Computed values

When an extra Au atom in amorphous HfSiO4 (charge +3, Fermi level at mid-gap, mean over cells' lowest sites) is calculated with r2SCAN (remark: not checked against measurements; a learned potential made the glass), the solution energy with respect to elemental bulk Au is 5.85 eV and the insertion energy relative to an isolated Au atom is 2.43 eV.

We ran optB86b-vdW on r2SCAN geometries on Fe_C in molybdenum hemicarbide (Pbcn, No. 60) (remark: not checked against measurements) and found that its defect formation energy of dissolved Fe, carbon chemical potential from diamond, Fe from its bulk is 3.86 eV.

When Br trapped at a vacancy of Si in nickel monosilicide (Pnma, No. 62) (Br with 6 Ni and 2 Si neighbors, incl. vacancy formation, μ_Br from HBr with H2 released, μ_Si from pure Si) is calculated with PBEsol on rescaled r2SCAN geometries (remark: not checked against measurements), the dissolution energy neglecting zero-point vibrations is 3.60 eV and the dissolution energy with r2SCAN zero-point correction is 3.61 eV.

When Ni_i in ruthenium monosilicide (Pm-3m, No. 221) is calculated with PBEsol on r2SCAN geometries (remark: not checked against measurements), the Ni defect formation energy (reference: elemental bulk Ni) is 5.57 eV.

When Mo_Al in IrAl (Pm-3m, No. 221) is calculated with r2SCAN (remark: not checked against measurements; the ideal crystal is unstable in this method), the solution energy of Mo relative to bulk Mo and bulk Al is 3.69 eV.

We ran optB86b-vdW on r2SCAN geometries on Ti_Al in Ni2Al3 (P-3m1, No. 164) (energetically preferred site among the inequivalent ones) (remark: not checked against measurements) and found that its solution energy of Ti relative to bulk Ti and bulk Al is 0.69 eV.

We ran HSE06 on r2SCAN geometries on an extra In atom in densified amorphous SiO2 (charge +2, Fermi level at mid-gap, mean over cells' lowest sites) (remark: not checked against measurements; the glass is a bond-switching model) and found that its insertion energy relative to an isolated In atom is 0.88 eV.

We ran r2SCAN on Al_Si in iridium monosilicide (Pnma, No. 62) (remark: not checked against measurements) and found that its solution energy of Al relative to bulk Al and bulk Si is 0.20 eV.

When Pt_i in amorphous Ta40W35Si25 (relaxed from the largest voids, site-averaged) is calculated with PBEsol on r2SCAN geometries (remark: not checked against measurements; a learned potential made the glass; the glass settled further at some sites), the solution energy with respect to elemental bulk Pt is -0.37 eV.

When Sn_Si in niobium disilicide (P6222, No. 180) is calculated with PBEsol on r2SCAN geometries (remark: not checked against measurements), the solution energy of Sn relative to bulk Sn and bulk Si is 1.57 eV.

When O trapped at a vacancy of N in divanadium nitride (P-31m, No. 162) (ground-state N site, CN of O = 6 V, including the cost of creating the vacancy, O delivered from H2O with H2 evolved, N to its elemental state) is calculated with r2SCAN+rVV10 on rescaled r2SCAN geometries (remark: not checked against measurements), the dissolution energy neglecting zero-point vibrations is 1.68 eV and the dissolution energy with r2SCAN zero-point correction is 1.47 eV.

When Br trapped at a vacancy of Ta in tantalum(III) nitride (P-62m, No. 189) (most favorable of the nonequivalent Ta sites, Br surrounded by 6 N and 1 Ta, counting the cost of creating the vacancy, chemical potentials of Br from gaseous Br2 and of Ta from its elemental phase) is calculated with r2SCAN+rVV10 on rescaled r2SCAN geometries (remark: not checked against measurements), the dissolution energy neglecting zero-point vibrations is 7.16 eV and the dissolution energy with r2SCAN zero-point correction is 7.19 eV.